DFT results

RuCp2 adsorbed on bare Co(0001), coverage 1.19 per nm², intact / r²SCAN+rVV10 (remark: partly dissociated, with a bond stretched by over 18%; at best metastable, as a reacted form is lower in r2SCAN+rVV10) / shortest bond from adsorbate Ru to surface Co 2.38 Å / shortest bond from adsorbate C to surface Co 2.03 Å / largest change in Ru-C bond length on adsorption 2.391 Å / largest change in C-C bond length on adsorption 0.101 Å / largest change in C-H bond length on adsorption 0.017 Å